Relaxed structures from a DFT study of these cases:
- interstitial Cl in TaN (P-6m2); Cl takes a site of N and pushes that atom out
- a neutral N vacancy in TaN (P-6m2)
- Cl trapped at a vacancy of N in TaN (P-6m2)
- a neutral Ta vacancy in TaN (P-6m2)
- Cl trapped at a vacancy of Ta in TaN (P-6m2)
- Cl migration by the interstitial mechanism in TaN (P-6m2); at rest Cl takes a site of N and pushes that atom out

They can include metastable forms, forms that only their symmetry keeps from distorting, and reference structures, such as a clean host or a free molecule. Many lattices were held, and may come from another functional. Learned potentials proposed many of the starting structures, and made any amorphous part.

A supercell (1 Cl, 64 N and 64 Ta atoms), relaxed in r2SCAN:
129
Lattice="0 0 -11.5559 5.8809 -10.1861 0 -5.8809 -10.1861 0" pbc="T T T"
Cl -0.093 -18.623 -10.197
N -4.417 -11.173 -10.218
N -2.825 -8.416 -10.218
N -1.492 -16.12 -10.111
N 1.491 -16.1 -10.13
N -2.936 -13.597 -10.114
N 0.004 -13.586 -10.117
N 2.94 -13.584 -10.119
N -1.444 -11.052 -10.132
N 4.394 -11.071 -10.131
N 1.475 -11.04 -10.117
N 0.013 -8.487 -10.115
N 2.921 -8.477 -10.112
N -1.451 -5.93 -10.115
N 1.466 -5.941 -10.111
N -0.002 -3.421 -10.114
Ta -0.009 -15.261 -8.664
Ta -1.459 -12.751 -8.667
Ta 1.469 -12.733 -8.665
Ta -2.837 -10.246 -8.673
Ta 0.022 -10.189 -8.666
Ta 2.918 -10.189 -8.664
N -4.454 -9.314 -8.708
Ta -1.444 -7.633 -8.666
Ta 1.461 -7.636 -8.663
Ta -2.911 -5.058 -8.662
Ta 0.009 -5.099 -8.664
Ta 2.932 -5.088 -8.663
Ta -1.487 -2.592 -8.662
Ta 1.476 -2.573 -8.666
Ta 4.334 -7.596 -8.577
Ta -4.309 -7.465 -8.601
Ta -0.102 -0.179 -8.601
N -1.484 -16.106 -7.203
N 1.474 -16.074 -7.177
N -2.939 -13.591 -7.218
N 0.001 -13.581 -7.219
N 2.938 -13.582 -7.21
N -1.444 -11.052 -7.205
N 4.364 -11.068 -7.178
N 1.469 -11.039 -7.219
N 0.007 -8.488 -7.218
N 2.913 -8.49 -7.203
N -1.457 -5.933 -7.215
N 1.468 -5.942 -7.216
N -0.003 -3.414 -7.215
N -0.109 -18.613 -7.097
N -4.42 -11.146 -7.132
N -2.85 -8.428 -7.132
Ta 1.464 -17.819 -5.763
Ta -0.001 -15.267 -5.763
Ta 2.944 -15.27 -5.764
Ta -1.468 -12.734 -5.772
Ta 1.468 -12.732 -5.771
Ta 4.403 -12.742 -5.764
Ta -2.941 -10.187 -5.78
Ta 0.001 -10.189 -5.772
Ta 2.928 -10.193 -5.763
Ta 5.871 -10.186 -5.763
Ta -1.456 -7.63 -5.761
Ta 1.464 -7.639 -5.77
Ta 0.002 -5.095 -5.773
Ta 2.936 -5.09 -5.77
Ta 1.468 -2.565 -5.761
Ta 4.39 -7.629 -5.739
N -0.004 -18.674 -4.324
N -1.471 -16.115 -4.322
N 1.47 -16.121 -4.327
N -2.935 -13.584 -4.327
N 0 -13.579 -4.328
N 2.937 -13.582 -4.327
N -4.409 -11.04 -4.331
N -1.47 -11.037 -4.333
N 1.467 -11.039 -4.328
N 4.403 -11.041 -4.327
N -2.937 -8.491 -4.331
N 0.003 -8.495 -4.327
N 2.927 -8.497 -4.322
N -1.47 -5.938 -4.326
N 1.469 -5.943 -4.329
N -0.005 -3.401 -4.326
Ta 0.001 -15.273 -2.891
Ta -1.469 -12.733 -2.889
Ta 1.47 -12.734 -2.887
Ta -2.937 -10.19 -2.897
Ta 0 -10.189 -2.889
Ta 2.935 -10.192 -2.891
Ta -4.411 -7.641 -2.9
Ta -1.465 -7.639 -2.895
Ta 1.465 -7.641 -2.893
Ta 4.409 -7.64 -2.9
Ta -2.938 -5.091 -2.891
Ta 0 -5.094 -2.89
Ta 2.938 -5.09 -2.893
Ta -1.472 -2.552 -2.891
Ta 1.471 -2.553 -2.895
Ta -0.001 -0.001 -2.901
N 0 -18.677 -1.475
N -1.475 -16.105 -1.463
N 1.48 -16.115 -1.455
N -2.933 -13.587 -1.454
N -4.401 -11.055 -1.462
N 4.402 -11.053 -1.456
N -2.921 -8.49 -1.462
N 0.007 -8.495 -1.454
N 2.916 -8.498 -1.463
N -1.465 -5.935 -1.456
N 1.467 -5.942 -1.452
N -0.005 -3.407 -1.456
N 0.003 -13.585 -1.442
N 2.94 -13.584 -1.447
N -1.469 -11.037 -1.444
N 1.473 -11.039 -1.442
Ta -4.316 -7.595 -0.063
Ta 4.304 -7.579 -0.092
Ta 0.007 -0.107 -0.063
Ta 0.002 -15.273 -0.003
Ta -1.462 -12.738 -0.006
Ta 1.471 -12.734 -0.004
Ta -2.934 -10.191 -0.004
Ta 0.008 -10.192 -0.006
Ta 2.935 -10.193 -0.004
Ta -1.433 -7.629 -0.021
Ta 1.458 -7.639 -0.003
Ta -2.928 -5.078 -0.007
Ta 0.004 -5.097 -0.004
Ta 2.932 -5.084 -0.003
Ta -1.478 -2.568 -0.007
Ta 1.479 -2.586 -0.021

A supercell (1 Cl, 63 N and 64 Ta atoms), relaxed in r2SCAN:
128
Lattice="0 0 -11.5559 5.8809 -10.1861 0 -5.8809 -10.1861 0" pbc="T T T"
Ta -1.456 -12.73 -11.554
Ta 1.455 -12.73 -11.554
Ta -2.931 -10.175 -11.554
Ta 0 -10.186 -11.554
Ta 2.93 -10.175 -11.554
Ta -1.475 -7.654 -11.554
Ta 1.475 -7.654 -11.554
Ta -4.331 -12.687 -11.491
Ta 4.33 -12.687 -11.491
Ta 0 -5.185 -11.491
N 0 -18.677 -10.116
N -1.472 -16.128 -10.116
N 1.472 -16.128 -10.116
N -2.925 -13.583 -10.099
N 0 -13.582 -10.11
N 2.924 -13.583 -10.098
N -4.404 -11.022 -10.099
N -1.466 -11.033 -10.107
N 1.466 -11.033 -10.107
N 4.403 -11.022 -10.099
N -2.94 -8.489 -10.11
N 0 -8.494 -10.107
N 2.94 -8.489 -10.11
N -1.479 -5.955 -10.099
N 1.478 -5.955 -10.099
N 0 -3.396 -10.09
Ta 0 -20.368 -8.663
Ta -2.936 -15.282 -8.663
Ta 0 -15.28 -8.668
Ta 2.936 -15.282 -8.663
Ta -1.467 -12.732 -8.663
Ta 1.466 -12.732 -8.663
Ta -2.938 -10.184 -8.663
Ta 0 -10.187 -8.665
Ta 2.937 -10.184 -8.663
Ta -4.411 -7.64 -8.668
Ta -1.471 -7.644 -8.663
Ta 1.471 -7.644 -8.663
Ta 4.411 -7.64 -8.668
Ta 0 -5.093 -8.654
Ta -1.47 -2.547 -8.654
Ta 1.47 -2.547 -8.654
N 0 -18.674 -7.223
N -1.469 -16.129 -7.223
N 1.469 -16.129 -7.223
N -2.937 -13.584 -7.223
N 0 -13.584 -7.223
N 2.936 -13.584 -7.223
N -4.41 -11.031 -7.223
N -1.47 -11.035 -7.223
N 1.469 -11.035 -7.223
N 4.41 -11.031 -7.223
N -2.942 -8.488 -7.223
N 0 -8.49 -7.223
N 2.941 -8.488 -7.223
N -1.474 -5.945 -7.223
N 1.474 -5.945 -7.223
N 0 -3.396 -7.223
Ta 0 -20.368 -5.783
Ta -2.936 -15.282 -5.783
Ta 0 -15.28 -5.778
Ta 2.936 -15.282 -5.783
Ta -1.467 -12.732 -5.782
Ta 1.466 -12.732 -5.782
Ta -2.938 -10.184 -5.782
Ta 0 -10.187 -5.78
Ta 2.937 -10.184 -5.782
Ta -4.411 -7.64 -5.778
Ta -1.471 -7.644 -5.782
Ta 1.471 -7.644 -5.782
Ta 4.411 -7.64 -5.778
Ta 0 -5.093 -5.791
Ta -1.47 -2.547 -5.791
Ta 1.47 -2.547 -5.791
N 0 -3.396 -4.355
N 0 -18.677 -4.329
N -1.472 -16.128 -4.33
N 1.472 -16.128 -4.33
N -2.925 -13.583 -4.347
N 0 -13.581 -4.335
N 2.925 -13.583 -4.347
N -4.404 -11.022 -4.346
N -1.466 -11.033 -4.338
N 1.466 -11.033 -4.338
N 4.403 -11.021 -4.347
N -2.94 -8.489 -4.335
N 0 -8.493 -4.338
N 2.94 -8.489 -4.336
N -1.479 -5.955 -4.347
N 1.479 -5.955 -4.347
Ta -4.331 -12.687 -2.954
Ta 4.33 -12.687 -2.955
Ta 0 -5.186 -2.955
Ta 0 -15.28 -2.889
Ta -1.456 -12.73 -2.892
Ta 1.455 -12.73 -2.892
Ta -2.931 -10.175 -2.892
Ta 0 -10.187 -2.891
Ta 2.93 -10.175 -2.892
Ta -1.475 -7.654 -2.892
Ta 1.475 -7.654 -2.892
Ta -4.412 -7.64 -2.889
Ta 4.411 -7.639 -2.889
Ta -2.941 -5.094 -2.89
Ta 2.941 -5.094 -2.89
Ta 0 0 -2.89
N 0 -18.679 -1.445
N -1.474 -16.126 -1.445
N 1.474 -16.126 -1.445
N -2.93 -13.565 -1.444
N 0 -13.58 -1.445
N 2.929 -13.565 -1.445
N -4.391 -11.035 -1.445
N -1.462 -11.03 -1.445
N 1.462 -11.03 -1.445
N 4.39 -11.034 -1.445
N -2.939 -8.49 -1.445
N 0 -8.498 -1.445
N 2.938 -8.49 -1.445
N -1.461 -5.961 -1.445
N 1.461 -5.96 -1.445
Cl -0.001 -3.396 -1.445
Ta 0 -15.28 0
Ta -4.412 -7.64 0
Ta 4.411 -7.64 0
Ta -2.941 -5.094 0
Ta 2.941 -5.094 0
Ta 0 0.001 0

A supercell (1 Cl, 64 N and 63 Ta atoms), relaxed in r2SCAN:
128
Lattice="0 0 -11.5559 5.8809 -10.1861 0 -5.8809 -10.1861 0" pbc="T T T"
Cl 0.002 -0.018 -11.279
N -1.48 -16.11 -10.121
N 1.482 -16.11 -10.121
N -2.93 -13.599 -10.121
N 0.001 -13.58 -10.115
N 2.933 -13.599 -10.121
N -1.447 -11.033 -10.12
N 1.45 -11.033 -10.12
N -2.958 -8.499 -10.128
N 0.001 -8.486 -10.119
N 2.961 -8.499 -10.128
N -1.466 -5.941 -10.119
N 1.469 -5.941 -10.118
N 0.002 -3.371 -10.129
N 0.001 -18.396 -9.998
N -4.157 -11.176 -9.995
N 4.161 -11.176 -9.995
Ta -5.88 -10.183 -8.769
Ta -1.471 -17.796 -8.655
Ta 1.474 -17.796 -8.655
Ta 0.001 -15.264 -8.664
Ta -4.386 -12.746 -8.655
Ta -1.456 -12.738 -8.664
Ta 1.459 -12.738 -8.664
Ta 4.389 -12.746 -8.655
Ta -2.912 -10.196 -8.654
Ta 0.001 -10.18 -8.668
Ta 2.914 -10.196 -8.653
Ta -1.467 -7.636 -8.669
Ta 1.47 -7.636 -8.669
Ta -2.935 -5.093 -8.668
Ta 0.001 -5.093 -8.669
Ta 2.938 -5.093 -8.668
N 0.001 -18.69 -7.239
N -1.47 -16.122 -7.218
N 1.473 -16.122 -7.218
N -2.936 -13.584 -7.218
N 0.001 -13.58 -7.22
N 2.939 -13.584 -7.218
N -4.423 -11.025 -7.24
N -1.463 -11.034 -7.217
N 1.466 -11.034 -7.217
N 4.426 -11.025 -7.24
N -2.934 -8.484 -7.218
N 0.001 -8.484 -7.224
N 2.937 -8.484 -7.218
N -1.466 -5.942 -7.224
N 1.469 -5.942 -7.224
N 0.001 -3.399 -7.218
Ta -2.938 -15.277 -5.777
Ta 0.001 -15.277 -5.777
Ta -1.469 -12.731 -5.777
Ta 1.472 -12.731 -5.777
Ta -5.879 -10.184 -5.778
Ta -2.941 -10.182 -5.779
Ta 0.001 -10.185 -5.777
Ta 2.944 -10.182 -5.779
Ta -4.408 -7.64 -5.779
Ta -1.469 -7.638 -5.777
Ta 1.472 -7.638 -5.777
Ta 4.411 -7.64 -5.779
Ta -2.94 -5.091 -5.777
Ta 0.001 -5.091 -5.777
Ta -1.466 -2.544 -5.779
Ta 1.469 -2.544 -5.779
N 0.001 -18.674 -4.334
N -1.469 -16.122 -4.339
N 1.472 -16.122 -4.339
N -2.935 -13.583 -4.34
N 0.001 -13.58 -4.336
N 2.938 -13.583 -4.34
N -4.41 -11.033 -4.333
N -1.464 -11.036 -4.34
N 1.467 -11.036 -4.34
N 4.413 -11.033 -4.333
N -2.936 -8.485 -4.339
N 0.001 -8.486 -4.332
N 2.939 -8.485 -4.339
N -1.467 -5.941 -4.331
N 1.47 -5.941 -4.331
N 0.001 -3.398 -4.34
Ta -1.461 -17.808 -2.899
Ta 1.464 -17.808 -2.899
Ta 0.001 -15.27 -2.891
Ta -4.391 -12.732 -2.9
Ta -1.462 -12.735 -2.892
Ta 1.465 -12.735 -2.892
Ta 4.394 -12.732 -2.9
Ta -2.928 -10.2 -2.899
Ta 0.001 -10.182 -2.889
Ta 2.931 -10.2 -2.899
Ta -1.469 -7.638 -2.886
Ta 1.472 -7.638 -2.886
Ta -2.937 -5.093 -2.889
Ta 0.001 -5.091 -2.886
Ta 2.94 -5.093 -2.889
Ta -5.879 -10.184 -2.829
N 0.002 -18.542 -1.56
N -4.291 -11.101 -1.564
N 4.294 -11.101 -1.563
N -1.473 -16.125 -1.434
N 1.476 -16.125 -1.434
N -2.94 -13.585 -1.434
N 0.001 -13.58 -1.441
N 2.943 -13.585 -1.433
N -1.465 -11.031 -1.435
N 1.468 -11.031 -1.435
N -2.961 -8.5 -1.424
N 0.001 -8.488 -1.438
N 2.964 -8.5 -1.424
N -1.468 -5.941 -1.438
N 1.471 -5.941 -1.438
N 0.001 -3.368 -1.424
Ta -1.427 -17.808 -0.003
Ta 1.43 -17.808 -0.004
Ta 0.001 -15.27 0
Ta -4.375 -12.701 -0.004
Ta -1.463 -12.734 0
Ta 1.466 -12.734 0.001
Ta 4.378 -12.701 -0.004
Ta -2.946 -10.228 -0.003
Ta 0.001 -10.183 0
Ta 2.949 -10.228 -0.003
Ta -1.482 -7.645 -0.002
Ta 1.485 -7.645 -0.002
Ta -2.937 -5.092 0
Ta 0.001 -5.075 -0.002
Ta 2.94 -5.092 0
